DFT results

- GeHf₅N₈ [Pm, no. 6]: PET-MAD-S 1.6 (machine-learned potential) K0 119 GPa
- CsAgF2 [P4/mmm]: r2SCAN+D3(BJ) calculated smallest direct gap 2.433 eV